Compound & Symmetry & Case & Functional & Remark & Result \\
\hline
beta-Ga$_2$O$_3$ & - & defect pair of Zr on the Ga site and a vacant Ga site, charge -2, on the Ga site with 4 O at 1.84 to 1.87 Å, atom: O with 2 Ga at 1.96 Å and 1 Zr at 2.05 Å, 2.0 Å from the defect & r²SCAN ΔSCF & such values missed their lab check & O 1s core-level shift relative to the same site in the perfect crystal -1.21 eV; O 1s core-level shift with respect to the site-averaged pristine bulk value -1.43 eV; initial-state contribution to the O 1s core-level shift relative to the same site in the perfect crystal -1.09 eV; ΔE$_B$(O 1s) due to final-state effects (vs. the same site in the pristine host) -0.12 eV \\
Ti$_2$N & #136 & anti-rutile-type structure, in tension along [001], other stresses relaxed & DFT (r2SCAN) & - & elastic strain energy per atom under a tensile strain of 30% 667.1 meV/atom; elastic strain energy per atom under a tensile strain of 32.5% 737.8 meV/atom; elastic strain energy per atom under a tensile strain of 35% 807.2 meV/atom \\
amorphous SiO$_2$ with 1.4 free OH per nm² & - & ligand transfer O* + SOF2 → O-SOF* + F*, which hands F to a top Si atom (originally bonded to 4 O), 1.45 nm² slab cell & rev-vdW-DF2//r²SCAN+rVV10 & not checked against measurements; one patch of a glass that a learned potential made; the site is in a strained three-membered ring; the surface is metastable, as it has a lower form & ΔE$_{ads}$ before reaction (negative if bound) -0.40 eV; reaction energy ΔE$_r$ from the isolated reactants to the product -1.63 eV \\
dissociation of adsorbed SiH$_3$CH$_3$ into adsorbed SiH$_2$CH$_3$ and H on Mo/Si-terminated tetragonal MoSi$_2$(110) & - & - & rev-vdW-DF2 & not checked against measurements & reaction energy for separately adsorbed reactants and products 0.03 eV \\
reaction Mo(C6H6)* → Mo(cyclo[CCHCHCHCHCH])* + H* on Si-terminated Mo5Si3(110) & - & - & r²SCAN+rVV10//rev-vdW-DF2 & the same calculation in rev-vdW-DF2 missed its lab check & forward activation barrier from the adsorbed reactant 1.72 eV \\
a-Ta$_2$O$_5$ (4.7 OH/nm²) & - & Hf atom (in C8H26HfN4; bonded to 4 N, and to 2 O of the surface) of reacted Hf(NMe2)4 (turned into C8H26HfN4 (with H2 from the slab, on O)), 0.79 nm⁻² coverage & r²SCAN ΔSCF on r²SCAN+rVV10 geometries & its lab check passed, but had no case like this; one small patch, and a learned potential made the glass; the surface is metastable, as it has a lower form; its calibration, in a metal, may not carry over; other products may be lower; less sure for a transition metal in a compound & binding energy E$_b$ of the hafnium 4f7/2 level with respect to the vacuum level of the surface without adsorbates (calibrated to one measured line) 21.00 eV \\
ligand dissociation step Ni(cyclo[CCHCHCHCH])(ad) → cyclo[CCHCHCHCH](ad) + Ni(ad) on the Al-terminated (10-11) facet of Ni$_2$Al$_3$ & - & - & optB88-vdW//rev-vdW-DF2 & the same calculation in rev-vdW-DF2 missed its lab check; the saddle is mainly another motion than the bond's breaking & forward activation barrier from the adsorbed reactant 1.39 eV \\
single C atom adsorbed on Ir(100) & - & - & r²SCAN+rVV10 & not checked against measurements & E$_b$ of the adatom relative to the free atom (negative = bound) -7.951 eV \\
diamond cubic Si & #227 & defect pair of a substitutional B dopant and Ni at an interstitial site, charge 0, spin 1/2, about Cs symmetry, nucleus: Si with 4 Si at 2.36 to 2.44 Å and 1 Ni at 2.44 Å, 2.44 Å from the atom with the most spin, mean of 2 alike & DD-PBE0 on HSE06 geometries & another electronic state than HSE06's; the isotropic part lacks core polarization & A$_{iso}$(²⁹Si) -5.40 MHz; anisotropic ²⁹Si hyperfine constant b (A∥ = a + 2b) -5.11 MHz \\
Bi interstitial in hydrogenated amorphous silicon nitride (a-SiN:H, 20 at.% H) & - & in the 0 charge state, mean over the most stable site of each cell & DFT (r2SCAN) & this method missed its lab check; the glass is a bond-switching model & distance from Bi to its nearest neighbor 2.29 Å \\
the product complex of the gas-phase ligand exchange Ta(CH3)3Cl2 + Zn(C2H5)2 → Ta(C2H5)(CH3)2Cl2 + Zn(C2H5)(CH3) & - & singlet & ωB97M-V//ωB97X-D3(BJ) & not checked against measurements & H(298 K) − ΣH(free reactants, 298 K) -31.9 kJ mol⁻¹ \\
a-InGaZnO (In:Ga:Zn = 4:1:1) & - & In atom (bonded to 6 O at 2.10 to 2.58 Å), pristine, quenched model 6 & r²SCAN with semicore states & such values missed their lab check, which had only other elements; a learned potential made the glass & QCC C_Q for In-115 269 MHz \\
ligand redistribution WO$_2$Cl$_2$(g) + BBr$_3$(g) → WO$_2$BrCl(g) + BBr$_2$Cl(g) & - & - & ωB97X-D3(BJ) & - & S(products) − S(reactants) at 298 K and 1 bar 14.2 J/(mol K); ZPE correction to ΔH$_{rxn}$ 0.4 kJ mol⁻¹ \\
clean GaSb(110) surface & - & reaction Zn (adatom) + Ga (top layer) → Zn (top layer) + Ga (adatom) (incorporation of an adatom), in-plane supercell area 1.58 nm² & HSE06-D3(BJ)//r²SCAN+rVV10 & not checked against measurements; includes a rearrangement of the surface & incorporation energy (negative if favourable) -0.20 eV \\
TS2 of the water-mediated Si-Si bond cleavage in aqueous solution for the silicon model cluster Si(SiH$_3$)(OH)$_2$-SiH$_3$ & - & 1 further explicit water, in pure water, associative path; at this point: Si-Si breaks and H transfer & ωB97M-V/SMD//B3LYP-D4 & - & WBI(Si–Si_leaving) 0.26; partial charge on the central Si from IAO population analysis 1.43 e; IAO charge on the leaving Si -0.22 e \\
EtCp ligand dissociation, Al(N(CH$_3$)$_2$)2(EtCp)* → Al(N(CH$_3$)$_2$)2* + (EtCp)*, on the Al-terminated NiAl(100) surface & - & - & RPBE//rev-vdW-DF2 & the barrier may be far too high, as the path may not begin at the reactant's lowest pose; an earlier saddle may be higher; no saddle was found on the path & highest energy on the proposed pathway, relative to the vapor-phase reactant -1.66 eV \\
wurtzite GaN & #186 & defect pair of S on the N site and a vacant Ga site, M$_{tot}$ = 3 μ_B at q = +1, M$_{tot}$ = 2 μ_B at q = 0, metastable state at q = 0 & DD-r²SCAN & the spin is unsure; such barriers missed their lab check, and real ones can be far lower & non-radiative electron-capture barrier by Marcus theory, starting from charge state +1 0.99 eV; Marcus barrier for hole capture in charge state 0 0.27 eV \\
Mo((CH$_3$)$_3$CN)2(N(CH$_3$)$_2$)2* dissociating to Mo((CH$_3$)$_3$CN)(N(CH$_3$)$_2$)2* + (CH$_3$)$_3$CN* on Mo(321) with θ(Al) = 5.4 nm⁻² & - & slab cell with a surface area of 1.67 nm² & rev-vdW-DF2 & this method missed its lab check on clean surfaces' barriers & forward activation barrier from the adsorbed reactant 0.20 eV; transition-state energy relative to the gas-phase reactant -2.77 eV \\
β-Si3N4 & P63/m & Os on Si's site, charge +1, spin 1/2, about Cs symmetry, nucleus: N with 2 Si at 1.74 to 1.76 Å and 1 Os at 1.84 Å, 1.84 Å from the atom with the most spin & PBEsol on HSE06 geometries & - & isotropic ¹⁴N hfcc -1.05 MHz; ¹⁴N anisotropic hyperfine constant b (A∥ = a + 2b) 0.47 MHz; ¹⁴N quadrupole coupling constant e²qQ/h 1.10 MHz; Voronoi atomic spin population ρ 0.010 electrons \\
[GeOCl(OH)]²⁻ dianion in the aqueous phase & - & trigonal-pyramidal geometry, singlet state & B3LYP-D4/C-PCM with 12 explicit outer waters & - & mean distance from germanium to the coordinated chlorine atoms 2.695 Å; average Ge–O distance to the oxo ligands 1.774 Å; average Ge–O distance to the hydroxo ligands 1.917 Å; hydrogen-bond number N$_{HB}$ (donor: solute, acceptor: outer waters) 1; H-bond count with outer waters (solute as acceptor) 7 \\
antipolar orthorhombic (Pbca) HfO2 with Tb on 18.8% of the cation sites and compensating vacancies on 4.69% of the O sites & - & stress-free, one quasi-random Hf26Tb6O61 cell & r²SCAN+rVV10 & a more distorted form of the stress-free antipolar phase is lower & average Bader charge of Tb 2.20 e; average Bader charge of Hf 2.72 e; average Bader charge of O -1.37 e \\
formation of [Mn(C$_2$H$_4$O$_7$P$_2$)(H$_2$O)$_4$]²⁻(aq) and H⁺(aq) from [Mn(C$_2$H$_5$O$_7$P$_2$)(H$_2$O)$_4$]⁻(aq) & - & ligand, in any protonation state: 1-hydroxyethane-1,1-diphosphonate & ωB97M-V/C-PCM//B3LYP-D4 with no outer waters and a literature proton hydration energy & the same calculation in ωB97M-V/SMD missed its lab check & pK_a at 25 °C 12.1 \\
amorphous In-Ga-Zn oxide (In:Ga:Zn = 3:1:1) & - & O atom (of a hydroxyl; neighbours In at 2.23 Å (which has 6 O), In at 2.24 Å (6 O), Zn at 2.34 Å (6 O); H at 0.974 Å; 0.97 Å from the defect) at interstitial H (charge +1; as a hydroxyl; nearest metals In at 2.4 Å, Zn at 2.5 Å, Zn at 2.6 Å, In at 2.6 Å and In at 2.6 Å) & r²SCAN with half a core hole & such values missed their lab check; a learned potential made the glass & oxygen K-edge absorption threshold shift ΔE relative to the same atom in the absence of the defect 1.99 eV; O K-edge absorption centroid shift relative to the same atom without the defect 1.31 eV \\
surface reaction CH$_3$CHCHC_ads → CH$_3$CCHC_ads + H_ads on single-crystal Rh(100) & - & - & r²SCAN+rVV10//rev-vdW-DF2 & not checked against measurements & reaction energy for separately adsorbed reactants and products 0.03 eV \\